Simulation summary

With r²SCAN, we obtain for ScMgAgAl (F-43m) a L* (CIELAB colour) of 74, an a* value of 4, a colour coordinate b* of 7 and a CIELAB chroma C* of 8. Calculations on triclinic Cl₁₂La₇Pd (P1̄, No. 2) with HSE yield a calculated band-gap energy of 0.47 eV. With r2SCAN+rVV10, we obtain for monoclinic C₅H₄N₂O₅Pb (P2₁/c, No. 14) a DOS effective mass md* of the conduction band of 5.5 m_e, an effective density of states in the conduction band at room temperature of 3.2e+20 cm^-3, an energy difference between the first and second conduction bands of 0.00 eV, a mh* of 6.0 m_e, a hole DOS effective mass of 6.7 m_e and an effective density of states for holes at room temperature of 4.4e+20 cm^-3. With r²SCAN, we obtain for orthorhombic AlAuLa (Imm2, No. 44) an ε2^inter(0.5 eV) of 55, an ε2^inter(0.75 eV) of 44, an ε2^inter(1 eV) of 30, an ε2^inter(1.25 eV) of 29, an ε2^inter(1.5 eV) of 22 and an ε2^inter(2 eV) of 18. Calculations on orthorhombic Ca₃Ir₃Mg (Cmcm, No. 63) with r²SCAN yield a cell volume per atom of 22.2 Å3/atom. With r2SCAN+rVV10, we obtain for KHg2RuCl8 (P-1) a magnitude of the Ru quadrupole coupling constant of 198 MHz and a highest-frequency Ru NQR line of 59.3 MHz. Calculations on hexagonal ClEuHO (P6₃mc, No. 186) with r²SCAN yield an effective density of states for holes at room temperature of 2.8e+21 cm^-3 and an energy separation to the next valence band of the same spin of 0.00 eV. With r2SCAN shifted to the HSE06 gap, we obtain for Cs2SrP2O7 (C2/c) an absorption threshold for vertical transitions at α = 1 μm⁻¹ of 7.62 eV, a calculated energy difference ΔE (absorption onset minus band gap) of 0.88 eV, an absorption threshold for vertical transitions at α = 10 μm⁻¹ of 8.21 eV, an α at 589 nm (direct transitions only) of 0.00 per μm and a limiting efficiency of a 0.5-micrometre-thick solar cell based on the direct absorption spectrum of 0.0 %.